{"formula": "CuNbSe2", "sg": "Pnma", "case": "no spin", "xc": "r2SCAN+rVV10", "formation energy [eV atom⁻¹]": -0.70}
{"formula": "trigonal Zr6ULi14N14", "sg": "P-3", "xc": "HSE06", "theoretical band gap [eV]": 0.33}